Compound, Space group, Case, Functional, Calculated band gap [eV]
tetragonal Pt2Rh3Al5, P4/mmm, -, WC, 0.0
Sr4N2Se, Cmcm, on the lattice of Ca4N2Se, DD-r²SCANH, 1.7
ZrPt2S2Se4, Cm, -, DD-RSH-CAM, 1.1
tetragonal Hf5Cd, P4/mmm, -, HSE06 hybrid DFT, 0.0
tetragonal Pb2TiNbO6, P4/mmm, -1% biaxial strain parallel to (001), HSE06 hybrid DFT, 0.0
ScFeGa5, P4/mmm, -, TM, 0.0
ZrTi2SnS8, P2/m, -0.75% biaxial strain in the (001) plane, DFT-LDA, 0.0
trigonal RbMgSbI6, P312, pressurized to 2 GPa, optB86b-vdW, 2.3